Computed values

PBEsol predicts that Heusler VFe2Sn (remark: not the ground state) has a density of states within about 0.2 eV of the Fermi level of 1.059 states/eV per atom, a mean Fermi velocity of 1.430 10⁵ m/s, a spin polarisation near the Fermi level of 75.83 %, an elastic constant C11 of 211.3 GPa, an elastic constant C12 of 218.2 GPa and an elastic constant C44 of 69.68 GPa. BLYP predicts that Co2NiSi6 (space group I4/mmm) (uniaxially strained by -1% along [100]) has a density of states within about 0.2 eV of the Fermi level of 0.264 states/eV per atom. PBEsol gives Mg3Ag4In (space group R-3m) a density of states within about 0.2 eV of the Fermi level of 0.250 states/eV per atom. LAK gives Cu2CoAg (space group Pmmm) a density of states within about 0.2 eV of the Fermi level of 0.393 states/eV per atom, a spin polarisation near the Fermi level of -30.43 % and a largest spin moment on one atom of 2.121 μB. PBEsol gives NaLaMn2O6 (space group P4/mmm) (remark: not the ground state; doubtful) a density of states within about 0.2 eV of the Fermi level of 0.172 states/eV per atom and a spin polarisation near the Fermi level of 98.53 %. PBEsol predicts that Fe3Co2 (space group Fmmm) (+0.75% biaxial strain in the (001) plane) has a density of states within about 0.2 eV of the Fermi level of 1.173 states/eV per atom, a spin polarisation near the Fermi level of -38.22 %, a largest spin moment on one atom of 2.415 μB, an energy relative to the unstrained cell of 1.201 meV/atom and a mean in-plane stress, positive in tension of 2.564 GPa. TPSS predicts that AuCu2Sn (space group Ama2) has a density of states within about 0.2 eV of the Fermi level of 0.258 states/eV per atom. Measurements on unstrained BiFeO3 (R3c) find an ordered moment of 3.75 μB (for Fe). PBEsol predicts that BiFeO3 (space group R3c) (+1% biaxial strain in the (0001) plane) (remark: not the ground state) has a density of states within about 0.2 eV of the Fermi level of 0.615 states/eV per atom, a spin polarisation near the Fermi level of -61.61 %, a largest spin moment on one atom of 2.859 μB, an energy relative to the unstrained cell of 1.621 meV/atom and a mean in-plane stress, positive in tension of 2.506 GPa. In the lab, FeNi3 (Pm-3m) shows an ordered moment of 2.97 μB (Cu3Au type, for Fe, ordered, neutron diffraction). PBEsol predicts that awaruite (FeNi3) has a density of states within about 0.2 eV of the Fermi level of 0.758 states/eV per atom, a spin polarisation near the Fermi level of -58.88 %, a largest spin moment on one atom of 2.829 μB, a Drude plasma energy (mean over directions) of 5.907 eV and a resistivity times mean free path, ρλ (mean over directions) of 8.386 10⁻¹⁶ Ω m². PBEsol gives InSrH3 (space group Pm-3m) (in the LiSrH3 lattice) a density of states within about 0.2 eV of the Fermi level of 0.441 states/eV per atom. SCAN gives PdNi3SiGe3 (space group Pm) (+3.6% uniaxial strain along [100]) a density of states within about 0.2 eV of the Fermi level of 0.304 states/eV per atom. PBE gives platinum ditelluride (PtTe2) (space group P-3m1) a density of states within about 0.2 eV of the Fermi level of 0.421 states/eV per atom and a mean Fermi velocity of 5.962 10⁵ m/s. PBEsol predicts that Zr4MoC5 (space group R-3m) (uniaxially strained by +0.8% along [0001]) has a density of states within about 0.2 eV of the Fermi level of 0.245 states/eV per atom, an energy relative to the unstrained cell of 0.870 meV/atom and a uniaxial stress, positive in tension of 3.066 GPa. PBE gives Hf4NbC5 (space group R-3m) a density of states within about 0.2 eV of the Fermi level of 0.231 states/eV per atom. LDA gives Pt3PdGe2Si2 (space group Pm) (under 4 GPa) a density of states within about 0.2 eV of the Fermi level of 0.239 states/eV per atom. LDA predicts that V2Co3Cu3 (space group C2/m) (uniaxially strained by -3% along [001]) has a density of states within about 0.2 eV of the Fermi level of 0.634 states/eV per atom. PBE predicts that VTiSi4 (space group F222) has a density of states within about 0.2 eV of the Fermi level of 0.334 states/eV per atom. WC predicts that a 2D form of MoVS4 has a density of states within about 0.2 eV of the Fermi level of 0.536 states/eV per atom. PBEsol predicts that TiNbGe2Si2 (space group C2) has a density of states within about 0.2 eV of the Fermi level of 0.280 states/eV per atom. r2SCAN+D3(BJ) predicts that Ag2Cu3InSn2 (space group Pm) has a density of states within about 0.2 eV of the Fermi level of 0.325 states/eV per atom. PBEsol gives NaBaNbBiO6 (space group F-43m) (at 4 GPa) a density of states within about 0.2 eV of the Fermi level of 0.174 states/eV per atom. PBE predicts that MnFePdNi5 (space group Pmm2) has a density of states within about 0.2 eV of the Fermi level of 0.715 states/eV per atom, a spin polarisation near the Fermi level of -35.83 % and a largest spin moment on one atom of 3.320 μB. LDA gives TlGaSeTe (space group P4mm) a density of states within about 0.2 eV of the Fermi level of 0.408 states/eV per atom and a mean Fermi velocity of 6.471 10⁵ m/s. rev-vdW-DF2 predicts that molybdenum mononitride (MoN) (space group I4/mmm) has a density of states within about 0.2 eV of the Fermi level of 0.463 states/eV per atom, a mean Fermi velocity of 4.806 10⁵ m/s and an energy relative to the NiAs type structure of 283.1 meV/atom.